First-principles data

| formula | symmetry | case | functional | remark | result |
|---|---|---|---|---|---|
| NiB | - | thin (001)-oriented layer, t ≈ 9 Å, outermost B atoms replaced with P | LDA | - | density of states within about 0.2 eV of the Fermi level 0.315 states/eV per atom |
| (0001)-oriented hcp Tc surface | P63/mmc | film 17.6 angstroms in thickness | PW91 | - | density of states within about 0.2 eV of the Fermi level 0.855 states/eV per atom |
| Ge | P63/mmc | (10-11) surface, 9.3 Å film | PBE | - | density of states within about 0.2 eV of the Fermi level 0.411 states/eV per atom |
| LiAg | - | thin (110)-oriented layer, film thickness ~11 Å | PBE | - | density of states within about 0.2 eV of the Fermi level 0.310 states/eV per atom |
| Al2Cu | Immm | (001) surface, 16.6 Å film | PBE | - | density of states within about 0.2 eV of the Fermi level 0.325 states/eV per atom |
| (110)-oriented TiMnZnPb surface | Pmm2 | film 9.4 angstroms in thickness | PBE | doubtful | density of states within about 0.2 eV of the Fermi level 0.775 states/eV per atom; spin polarisation near the Fermi level -21.38 %; largest spin moment on one atom 3.081 μB |
| (11-20)-oriented ZnSiP2 surface | P3m1 | film 5.7 angstroms in thickness | PBE | doubtful | density of states within about 0.2 eV of the Fermi level 0.260 states/eV per atom |
| (010)-oriented MoPt2 surface | Immm | film 3.9 angstroms in thickness | PBEsol | - | density of states within about 0.2 eV of the Fermi level 1.351 states/eV per atom |
| (11-20)-oriented BaSi2 surface | P6/mmm | film 8.2 angstroms in thickness | PW91 | - | density of states within about 0.2 eV of the Fermi level 0.304 states/eV per atom |
| (0001)-oriented omega-Zr surface | - | film 8.4 angstroms in thickness | r2SCAN | - | density of states within about 0.2 eV of the Fermi level 1.186 states/eV per atom |
| Cu2Al3 | P-3m1 | - | PBE | - | density of states within about 0.2 eV of the Fermi level 0.277 states/eV per atom |
| Al3Co | Pm-3m | - | PBE | - | density of states within about 0.2 eV of the Fermi level 0.356 states/eV per atom; mean Fermi velocity 5.573 10⁵ m/s |
| CsCl-type BeNi | - | - | r²SCAN+rVV10 | - | density of states within about 0.2 eV of the Fermi level 0.464 states/eV per atom; mean Fermi velocity 4.333 10⁵ m/s |
| PtNiCu2 | Cm | (010) surface, 5.3 Å film | PBEsol | - | density of states within about 0.2 eV of the Fermi level 1.053 states/eV per atom; largest spin moment on one atom 0.660 μB |
| (001)-oriented AuSn2Sb2 surface | C2/c | film 9.8 angstroms in thickness | PBEsol | - | density of states within about 0.2 eV of the Fermi level 0.360 states/eV per atom |
| (001)-oriented NaCl-type LuBi surface | - | film 12.5 angstroms in thickness | PBE | - | density of states within about 0.2 eV of the Fermi level 0.130 states/eV per atom |
| hcp Re | P63/mmc | (11-20) surface, 12.4 Å film | PBE | - | density of states within about 0.2 eV of the Fermi level 0.843 states/eV per atom |
| NbMo | Cmmm | - | PBE | - | density of states within about 0.2 eV of the Fermi level 0.607 states/eV per atom; mean Fermi velocity 7.885 10⁵ m/s |
| (11-20)-oriented TiWCP surface | R3m | film 4.7 angstroms in thickness | PBEsol | - | density of states within about 0.2 eV of the Fermi level 0.555 states/eV per atom |
| MoGeSi | I4mm | - | PBE | - | density of states within about 0.2 eV of the Fermi level 0.139 states/eV per atom; shear modulus (Hill average) 149.5 GPa; Young's modulus (Hill average) 351.7 GPa; elastic constant C11 337.6 GPa; elastic constant C12 112.7 GPa; elastic constant C13 86.12 GPa |
| MgIn2 | - | thin (010)-oriented layer, ~9 Å slab cut parallel to {001} of the tetragonal parent structure, with Al occupying the outermost In sites | PBEsol | - | density of states within about 0.2 eV of the Fermi level 0.471 states/eV per atom |
| (100)-oriented CoNiSi4 surface | C2/m | film 18.5 angstroms in thickness | LDA | - | density of states within about 0.2 eV of the Fermi level 0.202 states/eV per atom |
| rutile VO2 | P42/mnm | (001) surface, 5.6 Å film | PBEsol | - | density of states within about 0.2 eV of the Fermi level 0.499 states/eV per atom; spin polarisation near the Fermi level 93.37 %; largest spin moment on one atom 1.097 μB |
| (11-20)-oriented NiFe surface | P-6m2 | film 4.9 angstroms in thickness | PBEsol | doubtful | density of states within about 0.2 eV of the Fermi level 0.995 states/eV per atom; spin polarisation near the Fermi level -67.49 % |